Calculated properties

With DFT (PBEsol), we obtain for orthorhombic Ti5VAg8 (space group Cmmm) (-1.2% (001) biaxial strain) (remark: not the ground state) a computed band gap of 0.00 eV.
With MN12-SX, we obtain for trigonal Zr3NbAl2C2 (space group P3m1) (+2% (0001) biaxial strain) a computed band gap of 0.00 eV.
Calculations on cubic K2SrPbI6 (space group Fm-3m) (keeping the K2CaPbI6 lattice) with DFT (PBEsol) yield a computed band gap of 3.03 eV.
With DFT (PBEsol), we obtain for AgCuIn2Te4 (space group I-4) (remark: doubtful: the gap is so narrow that the bands may be crossed or inverted) a computed band gap of 0.04 eV.
Calculations on monoclinic AgTlBr2Cl2 (space group Cm) with r2SCAN+D3(BJ) yield a computed band gap of 0.88 eV.
With WC, we obtain for rhombohedral NaAlS2 (space group R-3m) (keeping the AgAlS2 lattice) a computed band gap of 1.69 eV.
Calculations on orthorhombic Bi2MoO6 (space group Aea2) with DFT (r2SCAN) yield a computed band gap of 2.24 eV. When Bi2MoO6 (Pca21) is measured, the band gap is 2.7 eV (direct, approximate).
Calculations on SnSi7C8 (space group R3m) (+2% biaxial strain in the (0001) plane, other dimensions held) with GFN1-xTB (tight binding) yield a computed band gap of 1.86 eV.